PBEsol on HSE06 geometries run on monoclinic HfO2 [P21/c], Mg on Hf's site next to Ta on Hf's site, charge 0, spin 1/2, about C1 symmetry, nucleus: Ta with 7 O at 1.88 to 2.27 Å, part of the defect, 3.72 Å from the atom with the most spin (remark: transition-metal guests' couplings missed their lab check; this charge is never the stable one; the PAW potential made test molecules' isotropic parts too large; the isotropic part lacks core polarization) finished: isotropic ¹⁸¹Ta hyperfine coupling a = -3.58 MHz
DD-PBE0 on HSE06 geometries run on monoclinic ZrO2 [P21/c], Ta on Zr's site next to Y on Zr's site, charge -1, spin 1/2, about C1 symmetry, nucleus: Ta with 7 O at 2.01 to 2.24 Å, part of the defect and with the most spin (remark: transition-metal guests' couplings missed their lab check; much of the isotropic part may be the PAW potential's error; the PAW potential made test molecules' isotropic parts too large; the orbital term is left out, and may be large; the isotropic part lacks core polarization) finished: isotropic ¹⁸¹Ta hyperfine coupling a = -497 MHz